DFT results

PBEsol predicts that Ba4MgSe5 (R-3m) has a min. optical phonon freq. at Γ (imag. as negative) of 39.95 cm-1.